amorphous indium zinc oxide with an atomic In:Zn ratio of 1:5, Zn atom (bonded to 4 O; 3.83 Å from the defect) at interstitial H (charge -1; as a hydroxyl; nearest metals Zn at 2.3 Å, Zn at 2.3 Å, Zn at 2.6 Å, In at 2.6 Å and In at 2.6 Å)
functional: HSE06 on r2SCAN geometries
remark: such values missed their lab check; a learned potential made the glass; metals trap two of the electrons, and in HSE06 such forms are almost never as stable as charge +1
zinc-67 quadrupolar coupling C_Q: -14.9 MHz